Computed values

At the RPBE + transition-state theory with r²SCAN vibrations level, ZrAl3 (space group I4/mmm) (Al-rich by 0.2 at.%, D0_23 phase) (remark: the same calculation in r2SCAN missed its lab check on diffusion in compounds; a lower path may exist) shows a Arrhenius activation energy at 300 °C of the net-transport (not tracer) diffusivity of Al (along c) of 2.93 eV, a log10 of the net-transport (not tracer) diffusivity of Al in cm²/s at 100 °C (along c) of -39.7, a log10 of the net-transport (not tracer) diffusivity of Al in cm²/s at 300 °C (along c) of -25.9 and a log10 of the net-transport (not tracer) diffusivity of Al in cm²/s at 400 °C (along c) of -22.1.

At the RPBE + transition-state theory with r²SCAN vibrations level, Al3Ti (space group I4/mmm) (stoichiometric crystal, D022 structure) (remark: the same calculation in r2SCAN missed its lab check on diffusion in compounds) shows a Arrhenius activation energy at 300 °C of the net-transport (not tracer) diffusivity of Al (in the basal plane) of 2.90 eV, a log10 of the net-transport (not tracer) diffusivity of Al in cm²/s at 100 °C (in the basal plane) of -40.0, a log10 of the net-transport (not tracer) diffusivity of Al in cm²/s at 300 °C (in the basal plane) of -26.3 and a log10 of the net-transport (not tracer) diffusivity of Al in cm²/s at 400 °C (in the basal plane) of -22.5.

At the r²SCAN + transition-state theory with r²SCAN vibrations level, AlOs (space group Pm-3m) (0.2 at.% Os-rich) (remark: this method missed its lab check on diffusion in compounds; a lower path may exist; uses lower magnetic states in which it wasn't relaxed) shows a Arrhenius activation energy at 300 °C of the net-transport (not tracer) diffusivity of Al of 4.12 eV, a log10 of the net-transport (not tracer) diffusivity of Al in cm²/s at 100 °C of -62.0, a log10 of the net-transport (not tracer) diffusivity of Al in cm²/s at 300 °C of -42.6, a log10 of the net-transport (not tracer) diffusivity of Al in cm²/s at 400 °C of -37.2, a prefactor of the net-transport (not tracer) diffusivity of Al of 4e-07 cm²/s and an activation volume of the net-transport (not tracer) diffusivity of Al of 0.71 atomic volumes.

According to r²SCAN + transition-state theory with r²SCAN vibrations, AlHf (space group Cmcm) (0.2 at.% Al-rich) (remark: this method missed its lab check on diffusion in compounds; a lower path may exist) has a Arrhenius activation energy at 300 °C of the net-transport (not tracer) diffusivity of Al (along b) of 4.22 eV, a log10 of the net-transport (not tracer) diffusivity of Al in cm²/s at 100 °C (along b) of -58.1, a log10 of the net-transport (not tracer) diffusivity of Al in cm²/s at 300 °C (along b) of -38.2, a log10 of the net-transport (not tracer) diffusivity of Al in cm²/s at 400 °C (along b) of -32.7, a prefactor of the net-transport (not tracer) diffusivity of Al (along b) of 0.09 cm²/s and an activation volume of the net-transport (not tracer) diffusivity of Al (along b) of 0.37 atomic volumes.

At the PBEsol + transition-state theory with r²SCAN vibrations level, Al3Cu2 (space group P-3m1) (0.2 at.% Cu-rich) (remark: the same calculation in r2SCAN missed its lab check on diffusion in compounds; a lower path may exist) shows a Arrhenius activation energy at 300 °C of the net-transport (not tracer) diffusivity of Al (along c) of 1.17 eV, a log10 of the net-transport (not tracer) diffusivity of Al in cm²/s at 100 °C (along c) of -17.7, a log10 of the net-transport (not tracer) diffusivity of Al in cm²/s at 300 °C (along c) of -12.4 and a log10 of the net-transport (not tracer) diffusivity of Al in cm²/s at 400 °C (along c) of -10.8.

According to RPBE + transition-state theory with r²SCAN vibrations, AlAu (space group P2_1/m) (no deviation from stoichiometry, 92° between the a and c axes) (remark: the same calculation in r2SCAN missed its lab check on diffusion in compounds; a lower path may exist) has a Arrhenius activation energy at 300 °C of the net-transport (not tracer) diffusivity of Al (across (001)) of 1.48 eV, a log10 of the net-transport (not tracer) diffusivity of Al in cm²/s at 100 °C (across (001)) of -20.5, a log10 of the net-transport (not tracer) diffusivity of Al in cm²/s at 300 °C (across (001)) of -13.5 and a log10 of the net-transport (not tracer) diffusivity of Al in cm²/s at 400 °C (across (001)) of -11.6.

At the r²SCAN + transition-state theory with r²SCAN vibrations level, AlCu3 (space group Pmmn) (0.2 at.% Al excess, a < b) (remark: this method missed its lab check on diffusion in compounds; leaves out a mechanism that could be faster; a lower path may exist) shows a Arrhenius activation energy at 300 °C of the net-transport (not tracer) diffusivity of Al (along a) of 1.78 eV, a log10 of the net-transport (not tracer) diffusivity of Al in cm²/s at 100 °C (along a) of -28.2, a log10 of the net-transport (not tracer) diffusivity of Al in cm²/s at 300 °C (along a) of -19.9, a log10 of the net-transport (not tracer) diffusivity of Al in cm²/s at 400 °C (along a) of -17.6, a prefactor of the net-transport (not tracer) diffusivity of Al (along a) of 5e-05 cm²/s and an activation volume of the net-transport (not tracer) diffusivity of Al (along a) of 0.82 atomic volumes.

At the RPBE + transition-state theory with r²SCAN vibrations level, Zr4Al3 (space group P6/mmm) (0.2 at.% excess Zr) (remark: the same calculation in r2SCAN missed its lab check on diffusion in compounds; leaves out a mechanism that could be faster; a lower path may exist) shows a Arrhenius activation energy at 300 °C of the net-transport (not tracer) diffusivity of Al (along c) of 5.78 eV, a log10 of the net-transport (not tracer) diffusivity of Al in cm²/s at 100 °C (along c) of -74.0, a log10 of the net-transport (not tracer) diffusivity of Al in cm²/s at 300 °C (along c) of -46.8 and a log10 of the net-transport (not tracer) diffusivity of Al in cm²/s at 400 °C (along c) of -39.3.

At the PBEsol + transition-state theory with r²SCAN vibrations level, AlSc (space group Pm-3m) (0.2 at.% Al-rich) (remark: the same calculation in r2SCAN missed its lab check on diffusion in compounds; a lower path may exist) shows a Arrhenius activation energy at 300 °C of the net-transport (not tracer) diffusivity of Al of 1.69 eV, a log10 of the net-transport (not tracer) diffusivity of Al in cm²/s at 100 °C of -29.5, a log10 of the net-transport (not tracer) diffusivity of Al in cm²/s at 300 °C of -21.5 and a log10 of the net-transport (not tracer) diffusivity of Al in cm²/s at 400 °C of -19.3.

According to PBEsol + transition-state theory with r²SCAN vibrations, VAl3 (space group I4/mmm) (off-stoichiometric, +0.2 at.% V, Strukturbericht D0_22) (remark: the same calculation in r2SCAN missed its lab check on diffusion in compounds; a lower path may exist) has a Arrhenius activation energy at 300 °C of the net-transport (not tracer) diffusivity of Al (in the basal plane) of 2.17 eV, a log10 of the net-transport (not tracer) diffusivity of Al in cm²/s at 100 °C (in the basal plane) of -31.4, a log10 of the net-transport (not tracer) diffusivity of Al in cm²/s at 300 °C (in the basal plane) of -21.1 and a log10 of the net-transport (not tracer) diffusivity of Al in cm²/s at 400 °C (in the basal plane) of -18.3.

At the PBEsol + transition-state theory with r²SCAN vibrations level, TaAl3 (space group I4/mmm) (stoichiometric compound, Al3Ti-type (D0_22) structure) (remark: the same calculation in r2SCAN missed its lab check on diffusion in compounds; a lower path may exist) shows a Arrhenius activation energy at 300 °C of the net-transport (not tracer) diffusivity of Al (along c) of 2.86 eV, a log10 of the net-transport (not tracer) diffusivity of Al in cm²/s at 100 °C (along c) of -39.7, a log10 of the net-transport (not tracer) diffusivity of Al in cm²/s at 300 °C (along c) of -26.2 and a log10 of the net-transport (not tracer) diffusivity of Al in cm²/s at 400 °C (along c) of -22.5.

According to r²SCAN + transition-state theory with r²SCAN vibrations, Al3Pt2 (space group P-3m1) (stoichiometric composition) (remark: this method missed its lab check on diffusion in compounds; a lower path may exist) has a Arrhenius activation energy at 300 °C of the net-transport (not tracer) diffusivity of Al (in the basal plane) of 2.68 eV, a log10 of the net-transport (not tracer) diffusivity of Al in cm²/s at 100 °C (in the basal plane) of -37.4, a log10 of the net-transport (not tracer) diffusivity of Al in cm²/s at 300 °C (in the basal plane) of -24.7, a log10 of the net-transport (not tracer) diffusivity of Al in cm²/s at 400 °C (in the basal plane) of -21.2, a prefactor of the net-transport (not tracer) diffusivity of Al (in the basal plane) of 0.07 cm²/s and an activation volume of the net-transport (not tracer) diffusivity of Al (in the basal plane) of -0.45 atomic volumes.

According to PBEsol + transition-state theory with r²SCAN vibrations, NiAl3 (space group Pnma) (0.2 at.% Ni-rich) (remark: the same calculation in r2SCAN missed its lab check on diffusion in compounds; leaves out a mechanism that could be faster; a lower path may exist) has a Arrhenius activation energy at 300 °C of the net-transport (not tracer) diffusivity of Al (along b) of 1.86 eV, a log10 of the net-transport (not tracer) diffusivity of Al in cm²/s at 100 °C (along b) of -27.2, a log10 of the net-transport (not tracer) diffusivity of Al in cm²/s at 300 °C (along b) of -18.4 and a log10 of the net-transport (not tracer) diffusivity of Al in cm²/s at 400 °C (along b) of -16.0.

At the PBEsol + transition-state theory with r²SCAN vibrations level, LiAl3 (space group Pm-3m) (0.2 at.% Al-rich) (remark: the same calculation in r2SCAN missed its lab check on diffusion in compounds; a lower path may exist) shows a Arrhenius activation energy at 300 °C of the net-transport (not tracer) diffusivity of Al of 1.66 eV, a log10 of the net-transport (not tracer) diffusivity of Al in cm²/s at 100 °C of -23.5, a log10 of the net-transport (not tracer) diffusivity of Al in cm²/s at 300 °C of -15.7 and a log10 of the net-transport (not tracer) diffusivity of Al in cm²/s at 400 °C of -13.5.

According to r²SCAN + transition-state theory with r²SCAN vibrations, Al3Ni2 (space group P-3m1) (stoichiometric composition) (remark: this method missed its lab check on diffusion in compounds; leaves out a mechanism that could be faster; a lower path may exist) has a Arrhenius activation energy at 300 °C of the net-transport (not tracer) diffusivity of Al (along c) of 3.94 eV, a log10 of the net-transport (not tracer) diffusivity of Al in cm²/s at 100 °C (along c) of -53.8, a log10 of the net-transport (not tracer) diffusivity of Al in cm²/s at 300 °C (along c) of -35.3, a log10 of the net-transport (not tracer) diffusivity of Al in cm²/s at 400 °C (along c) of -30.1, a prefactor of the net-transport (not tracer) diffusivity of Al (along c) of 0.2 cm²/s and an activation volume of the net-transport (not tracer) diffusivity of Al (along c) of 0.65 atomic volumes.

At the PBEsol + transition-state theory with r²SCAN vibrations level, CuAl (space group C2/m) (0.2 at.% excess Al, cell with β = 125°) (remark: the same calculation in r2SCAN missed its lab check on diffusion in compounds; leaves out a mechanism that could be faster; a lower path may exist) shows a Arrhenius activation energy at 300 °C of the net-transport (not tracer) diffusivity of Al (along b) of 1.51 eV, a log10 of the net-transport (not tracer) diffusivity of Al in cm²/s at 100 °C (along b) of -22.9, a log10 of the net-transport (not tracer) diffusivity of Al in cm²/s at 300 °C (along b) of -15.8 and a log10 of the net-transport (not tracer) diffusivity of Al in cm²/s at 400 °C (along b) of -13.8.